Computed values

formula; case; functional; remark; binding energy Eb of the silicon 2p3/2 level with respect to the vacuum level of the surface without adsorbates (calibrated to one measured line) [eV]; Si 2p3/2 CLS relative to the substrate component [eV]; Si 2p3/2 BE shift from the substrate line (initial-state part only) [eV]; Si 2p3/2 core-level shift from the substrate line (final-state part only) [eV]
Si(100)-p(2×2) (clean, buckled dimers); "surface Si atom (bonded to 3 Si, and to C of the adsorbate; 0.4 Å below the adsorbate-free surface's top heavy atom; one of 4 alike) beside intact adsorbed hexafluorobutadiene, surface coverage 0.85 nm⁻²"; r2SCAN ΔSCF on r2SCAN+rVV10 geometries; its lab check passed, but had no case like this; 104.26; 0.01; -0.07; 0.08